First-principles data

Compound & Space group & Case & Theory & Remark & Result & lab value \\
\hline
MoWNbS6 & P3m1 & - & MS-B86bl & doubtful: it includes the strain energy of another functional's geometry & formation energy -0.78 eV/atom & - \\
Co2PdSi2 & P3m1 & on the lattice of Co2NiSi2 & PBEsol & - & average nearest-neighbor distance 2.278 Å; average distance from the Pd site to its first coordination shell 2.398 Å & - \\
CdPb3SeTe3 & Cm & +2% biaxial strain in the (001) plane & r2SCAN & - & theoretical band gap Eg 0.93 eV & - \\
Ni2Cu5Co & I4/mmm & - & SevenNet-l3i5 (machine-learned potential) & - & formation energy 0.03 eV/atom & - \\
Cu2Fe & Fmmm & +1.5% biaxial strain in the (001) plane & EAM (force field) & not the ground state & strain energy Es 1.290 meV atom⁻¹; average in-plane stress (tensile positive) 1.031 GPa & - \\
Pb2SnSTe2 & I4/mmm & at 1.5 GPa & r2SCAN & - & theoretical band gap Eg 0.33 eV & - \\
Rh & Fm-3m & - & PBEsol & - & C44 213.3 GPa; VRH Poisson's ratio 0.253; aggregate compressional wave velocity VP 6.475 km s⁻¹; shear sound speed (polycrystalline) 3.722 km s⁻¹; ΘD (elastic) 516.9 K & C44 184 GPa (fcc, 300 K), Poisson's ratio 0.26 (fcc, 298 K, annealed), longitudinal speed of sound 6190 m/s, or 6.19 km/s (fcc, 293 K), transverse speed of sound 3470 m/s, Debye temperature 500 K (calorimetric, low-temperature heat capacity) \\
hcp Co & P63/mmc & - & TM & - & magnetization M 1.61 μB per atom & saturation moment per atom 1.7 μB (0 K) \\
Hf2SiGeO8 & Cmmm & - & r2SCAN & - & formation energy -3.01 eV/atom & - \\
Al4InP4Sb & Imm2 & on the lattice of InAl4P4As & HSE06 & - & theoretical smallest direct gap 1.020 eV & - \\
Al5PtNi2 & Imm2 & - & HSE06 & - & formation energy -0.56 eV/atom & - \\
Mn3N & P6322 & +1.6% biaxial strain in the (10-10) plane & PBEsol & doubtful & cell volume per atom 9.6 Å³ per atom & - \\